First-principles data

Mo (molybdenum) (No. 229), isotropic in-plane tensile strain, (110) orientation, out-of-plane lattice spacing optimized
functional: DFT-r2SCAN
small-strain biaxial modulus: 444 GPa